BLYP predicts that ordered Sn$_{0.1}$Ge$_{0.9}$ (I$\bar{4}$m2) has an electronic density of states near the Fermi level (within about 0.4 eV) of 0.050 states/eV per atom.